First-principles data

CdPbSnSe2Te (#44) by DFT (LDA) (remark: doubtful: it includes the strain energy of another functional's geometry) -> energy of mixing from Pb2SnSe2Te and Cd2SnSe2Te in the Immm structure 14.36 meV/atom